beta-gallia (C2/m), Cl–Cl defect pair (Cl_O–Cl_O) | r²SCAN | E(d = 3.92 Å) − E(nearest pair) for q = +2 (lowest found) -0.03 eV
15R-carborundum, H interstitial, Δμ at the growth limit of lowest defect ΔH_f | r2SCAN with HSE06 band edges | E_f(q = +1, E_F = E_VBM) 1.32 eV | E_f(q = 0, E_F = E_VBM) 3.73 eV | E_f(q = -1, E_F = E_VBM) 4.98 eV
Zn3GeF8(010) (Cm), top layer Zn3GeF8, then Zn3GeF8 | r²SCAN | E_SS − E_V (filled surface states) 0.18 eV | average surface stress (f_xx + f_yy)/2 (positive in tension) 0.3 N/m
patronite vanadium tetrasulphide (C2/c), neutral vanadium vacancy defect, V-rich regime | r2SCAN+rVV10 | formation energy without structural relaxation 5.54 eV | ΔM_tot 1 μ_B
Li5La5Si4N12 (P-4b2), (101) surface, ending in LaN2 (out of LiLaSiN2) over LiN, from the bulk band edges | HSE06 | ionization potential 4.09 eV
Na2ZnV2O7(100) (P-421m), top layer NaO, then VO, from the bulk band edges | HSE06 | ionization potential 6.76 eV
zinc blende ZnSe, In diffusing interstitially, +3 charge state | RPA+ on r2SCAN's orbitals (remark: this method missed its lab check) | activation energy for 3D migration 1.76 eV
RbAg3S2 (C2/m), vanadium substituting for Ag, 4i site at (0.4, 0, 0.35) | r2SCAN with HSE06 band edges (remark: further charges may be stable) | no. of unpaired e⁻ (charge +3) 1 | no. of unpaired e⁻ (charge +2) 2
Ca4Sb2S(110) (I-42d), top layer Ca (out of CaSb), then Ca, Sb (out of CaSb) and S | r2SCAN+rVV10 | E_surf 0.92 J/m²
Mo0.75Nb0.25Se2 (P63/mmc), statistically disordered mixed crystal | r2SCAN+rVV10 | mixing enthalpy 8.3 meV/atom | Ω (regular solution model) 0.132 eV per shared site | total spin moment per atom 0.00 μB per atom | crystallographic density D_x 6.70 g/cm³ | relative volume deviation from Vegard's law -1.0 %
ScMgPt2Ga4(100) (Amm2), top layer half a plane of MgPt, then Ga | r²SCAN | E_surf 1.46 J/m²
hafnium dioxide (HfO2) (Pca21), Ti–vacancy defect pair (Ti_Hf–Vac_O) | HSE06 (remark: shallow levels aren't counted) | maximum stable defect charge q 2 e | lowest stable net charge -4 e
Sr2BN2Cl(201) (Pnma), top layer Cl, then Sr | r²SCAN | E_surf 0.57 J/m²
Sr5(PO4)3F (P63/m), F migration by the interstitial mechanism, charge: -1, path: the easiest that leads in all three directions | r2SCAN on a learned potential's paths | E_m (3D) 1.88 eV
Sr5Ti2N6 (C2/c), Ti self-interstitial | r2SCAN with HSE06 band edges (remark: further charges may be stable) | no-phonon line energy for hole trapping by the defect in charge state +3 1.59 eV | lattice reorganization energy λ (h⁺ capture, initial q = +3) 1.53 eV | mean phonon energy ħω for hole capture at q = +3 30 meV | classical barrier for nonradiative hole capture in charge state +3 0.00 eV
ordered In0.8Ga0.2 (P4/nbm), neutral In vacancy defect, In-rich regime | r²SCAN | formation energy without structural relaxation 0.58 eV
ordered Mg0.8Hg0.2S (R3m), Li substituting for Mg, crystallographic site 3a located at 0, 0, 0 | HSE06 (remark: further charges may be stable) | transition level (+/−) above E_v 0.21 eV | transition level (+/−) below E_c 2.07 eV
fct iron platinum, dilute Ta impurity | r²SCAN (remark: it replaces Fe; with a chemical potential of -0.43 eV for the replaced atom) | ΔH_sol (elemental solute reference) -1.53 eV
CaAl2Si2-type BaMg2As2, Ba self-interstitial, Δμ at the growth limit of lowest defect ΔH_f | r2SCAN+rVV10 with HSE06 band edges (remark: further charges may be stable) | defect formation energy E^f for a mid-gap Fermi level 1.98 eV
strontium yttrium tantalate (Sr2YTaO6) (P21/c), self-localized hole | r²SCAN | polaron binding energy 0.72 eV | trap level above the valence band edge 1.89 eV | distortion energy E_dist 1.17 eV | activation energy for hopping 0.33 eV
CaYCuTeSe2 (Cmcm), Cr substituting for Cu | r2SCAN+rVV10 with HSE06 band edges (remark: further charges may be stable) | no. of unpaired e⁻ (charge +1) 4 | no. of unpaired e⁻ (charge 0) 5
In5S7(001) (C2/m), top layer S, then In | r²SCAN | workfunction 4.56 eV
Mg2ZnTe3 (Cc), Zn vacancy defect | r2SCAN+rVV10 with HSE06 band edges | double acceptor level (−/2−) above E_v 1.31 eV | double acceptor level (−/2−) below E_c 1.62 eV
PoO2 (Fm-3m), N on O's site | HSE06 | triple donor level (3+/2+) above E_v 1.14 eV | triple donor level (3+/2+) below E_c 1.45 eV
4M-yttrium selenide fluoride(10-1), top layer Se, then Y (out of YSe) and Se, from the bulk band edges | HSE06 | E_vac − E_CBM 3.48 eV
ScZrMoO6(110) (P42nm), top layer O, then 2 O, from the bulk band edges | r2SCAN+U | ionization potential 6.62 eV
CsSb(PO4)2 (P-3), O vacancy defect, Wyckoff 2d, x = 1/3, y = 2/3, z = 0.15 | r2SCAN with HSE06 band edges (remark: further charges may be stable) | spectral width of the emission at T = 300 K (e⁻ capture, initial q = +1) 0.79 eV
Zr5NiSb3 (P63/mcm), (0001) surface, ending in Zr2Ni over Zr3Sb3 and, on the other side, ending in Zr3Sb3 over Zr2Ni | r²SCAN | averaged surface energy E_surf 1.41 J/m² | isotropic part of the mean tensile surface stress 1.4 N/m
rosiaite-type manganese(II) antimonate(10-12), top layer O, then Sb | r2SCAN+U | E_SS − E_V (filled surface states) 1.03 eV | average surface stress (f_xx + f_yy)/2 (positive in tension) 0.9 N/m
CaNiAl9(10-10) (P63/mmc), top layer half a plane of Ca, then Al | r²SCAN | E_surf 1.02 J/m²
Ca2Zr7O16 (R-3), neutral Zr vacancy defect, at (0.0, 0.37, 0.89), Wyckoff 18f, μ_Zr at the Zr-rich limit | r²SCAN | E_f 14.73 eV
LaRh2Si2N(103) (I4/mmm), top layer half a plane of N, then Rh | r²SCAN | E_surf 1.50 J/m²